First-principles data

Crystal & Symmetry & Case & Functional & Remark & Result \\
\hline
scandium indium nitride Sc$_{2}$InN & R$\bar{3}$m & +1% [0001] uniaxial strain & r²SCAN & - & density of states within about 0.2 eV of the Fermi level 0.497 states/eV per atom; mean Fermi velocity 4.729 10⁵ m/s; energy relative to the unstrained cell 0.961 meV/atom; uniaxial stress, positive in tension 1.965 GPa \\
Ti$_{4}$InSiN$_{2}$ & P$\bar{6}$m2 & - & r2SCAN+rVV10 & - & density of states within about 0.2 eV of the Fermi level 0.508 states/eV per atom \\
U$_{2}$Pt$_{2}$In intermetallic & P4/mbm & - & HSE06 & not the ground state & density of states within about 0.2 eV of the Fermi level 0.557 states/eV per atom; spin polarisation near the Fermi level 0.90 %; largest spin moment on one atom 1.992 μB \\
TaW$_{3}$C$_{2}$N$_{2}$ & Cm & +1.6% [001] uniaxial strain & SCAN & - & density of states within about 0.2 eV of the Fermi level 0.214 states/eV per atom \\
strontium iridium oxide SrIr$_{2}$O$_{6}$ & P$\bar{3}$1m & +0.75% [0001] uniaxial strain & HSE06 & - & density of states within about 0.2 eV of the Fermi level 0.108 states/eV per atom; spin polarisation near the Fermi level -100 %; largest spin moment on one atom 1.102 μB \\
Ba$_{2}$PdAg$_{3}$Ga$_{4}$ intermetallic & P$\bar{4}$m2 & - & WC & - & density of states within about 0.2 eV of the Fermi level 0.584 states/eV per atom \\
Ir$_{7}$Co intermetallic & Fm$\bar{3}$m & - & BLYP & - & density of states within about 0.2 eV of the Fermi level 1.217 states/eV per atom; spin polarisation near the Fermi level 18.20 %; largest spin moment on one atom 0.801 μB \\
RuCoAg$_{2}$Al$_{6}$ intermetallic & P3m1 & -3.6% (10$\bar{1}$0) biaxial strain & OFR2 & - & density of states within about 0.2 eV of the Fermi level 0.355 states/eV per atom \\
nickel silicide Ni$_{5}$Si & P$\bar{6}$2m & constrained to the Cu$_{5}$Si lattice & LDA & - & density of states within about 0.2 eV of the Fermi level 1.478 states/eV per atom \\
Co$_{2}$Pt$_{2}$NiAl intermetallic & C2/m & -3% [001] uniaxial strain & PBEsol & - & density of states within about 0.2 eV of the Fermi level 1.075 states/eV per atom; spin polarisation near the Fermi level -54.82 %; largest spin moment on one atom 1.454 μB; energy relative to the unstrained cell 10.40 meV/atom; uniaxial stress, positive in tension -9.309 GPa \\
Y5ScIn2O2 & Amm2 & - & LDA & - & density of states within about 0.2 eV of the Fermi level 0.757 states/eV per atom \\
CoPtNi$_{2}$Al$_{4}$ intermetallic & I4mm & - & optB88-vdW & - & density of states within about 0.2 eV of the Fermi level 0.595 states/eV per atom \\
ordered LaIn$_{0.5}$Ga$_{0.5}$ & P4/mmm & - & LDA & - & density of states within about 0.2 eV of the Fermi level 0.630 states/eV per atom; mean Fermi velocity 3.223 10⁵ m/s \\
Ba2Pd2Ag & C2/c & - & LDA & - & density of states within about 0.2 eV of the Fermi level 0.447 states/eV per atom \\
niobium nickel antimonide Nb$_{2}$NiSb & P2$_{1}$/m & constrained to the Nb$_{2}$NiAs lattice & r²SCAN & - & density of states within about 0.2 eV of the Fermi level 0.574 states/eV per atom; shear modulus (Hill average) 73.80 GPa; Young's modulus (Hill average) 203.7 GPa; Poisson's ratio (Hill average) 0.380; longitudinal speed of sound in a polycrystal 6.203 km/s; transverse speed of sound in a polycrystal 2.731 km/s \\
lead oxide PbO$_{2}$ & I4$_{1}$/amd & - & PBEsol & - & density of states within about 0.2 eV of the Fermi level 0.517 states/eV per atom \\